First-principles data

Compound & Space group & System & Method & Remark & Result \\
\hline
Si & - & nitrogen-oxygen pair (N$_\text{i}$–O$_\text{i}$), net magnetization 1 μB (q = 0), 0 μB (q = -1) & HSE & one charge is never the lowest (negative U); such values missed their lab check & spectral width of the emission at T = 0 K (h⁺ capture, initial q = -1) 0.14 eV \\
α-Al$_2$O$_3$ & R$\bar{3}$c & interstitial tungsten (W$_\text{i}$), net magnetization 1 μB (q = +1), 0 μB (q = 0) & DD-r2SCAN & such values missed their lab check & PL FWHM (0 K, electron capture, initial charge +1) 0.74 eV; spectral width of the emission at T = 0 K (h⁺ capture, initial q = 0) 0.75 eV \\